First-principles data

| compound | case | method | remark | result |
|---|---|---|---|---|
| amorphous InGaZnO₄ quenched at 3 K/ps | Ga atom (bonded to 5 O at 1.86 to 2.08 Å), quenched sample no. 7, free of defects | LAK on r2SCAN geometries | such values missed their lab check; a learned potential made the glass | ⁷¹Ga quadrupolar coupling constant C_Q 19.6 MHz |
| a-InGaZnO (In:Ga:Zn = 2:1:2) | Ga atom (bonded to 4 O; 2.35 Å from the defect) at interstitial H (charge +1; as a hydroxyl; nearest metals Ga at 2.3 Å, Ga at 2.3 Å, Zn at 2.7 Å, In at 2.8 Å and Zn at 3.0 Å) | r2SCAN | such values missed their lab check; a learned potential made the glass; the sign means little, as η is near 1 | ⁷¹Ga quadrupolar coupling constant C_Q -14.8 MHz; ηQ 0.94 |
| a-InGaZnO (In:Ga:Zn = 1:1:2) | Ga atom (bonded to 4 O at 1.79 to 1.87 Å), quenched sample no. 1, free of defects | r2SCAN with semicore states | such values missed their lab check; a learned potential made the glass | ⁷¹Ga quadrupolar coupling constant C_Q 17.2 MHz |
| a-InGaZnO (In:Ga:Zn = 2:2:1) | Ga atom (bonded to 4 O at 1.81 to 1.87 Å) (the lower in coupling of 2 such), quenched sample no. 8, free of defects | HSE06 on r2SCAN geometries | such values missed their lab check; a learned potential made the glass | ⁷¹Ga quadrupolar coupling constant C_Q -17.4 MHz |
| amorphous In-Ga-Zn oxide (In:Ga:Zn = 3:2:1) | Ga atom (bonded to 4 O; 3.84 Å from the defect) at an O vacancy (charge 0; the missing O was bonded to 2 In, 1 Ga and 1 Zn; nearest metals Zn at 1.7 Å, Ga at 1.7 Å, In at 2.6 Å, In at 3.0 Å and In at 3.7 Å) | HSE06 on r2SCAN geometries | such values missed their lab check; a learned potential made the glass | ⁷¹Ga quadrupolar coupling constant C_Q -15.2 MHz |
| amorphous InGaO_x (In/Ga = 2/1) | Ga atom (bonded to 4 O; 3.36 Å from the defect) at an O vacancy (charge +2; the missing O was bonded to 3 In and 1 Ga; nearest metals Ga at 2.1 Å, In at 2.4 Å, In at 2.6 Å, Ga at 3.2 Å and In at 3.3 Å) | r2SCAN | such values missed their lab check; a learned potential made the glass | ⁷¹Ga quadrupolar coupling constant C_Q 24.9 MHz; ηQ 0.12 |
| a-InGaZnO (In:Ga:Zn = 1:3:2) | Ga atom (bonded to 4 O; 3.02 Å from the defect) at an O vacancy (charge +2; the missing O was bonded to 1 In, 1 Ga and 2 Zn; nearest metals In at 2.4 Å, Zn at 2.5 Å, Zn at 2.8 Å, Ga at 3.0 Å and Ga at 3.3 Å) | r2SCAN | such values missed their lab check; a learned potential made the glass | ⁷¹Ga quadrupolar coupling constant C_Q 22.5 MHz; ηQ 0.58 |
| Ga₂O₃ with an amorphous structure | Ga atom (bonded to 5 O; 3.94 Å from the defect) at an O vacancy holding two H (charge 0; as two H on metals; the missing O was bonded to 3 Ga; nearest metals Ga at 1.6 Å, Ga at 1.8 Å, Ga at 2.7 Å, Ga at 2.8 Å and Ga at 3.4 Å) | r2SCAN | such values missed their lab check; a learned potential made the glass | ⁷¹Ga quadrupolar coupling constant C_Q -14.1 MHz; ηQ 0.61 |